## LaCoSb$_2$ [P4/nmm]
r2SCAN+rVV10 results
V/N: 24.4 Å³ per atom

## LiCuVO4 [Imma], (001) surface
r2SCAN meta-GGA results
surface energy per unit area: 0.47 J/m²

## Y$_3$CoO$_6$ [R$\bar{3}$]
r2SCAN+rVV10 results
formation energy from the elements: -3.23 eV per atom

## NaAg$_7$Ga$_8$Se$_8$S$_8$ ($\bar{1}$ 1 1) surface [P1]
r2SCAN meta-GGA results
surface energy per unit area: 0.39 J/m²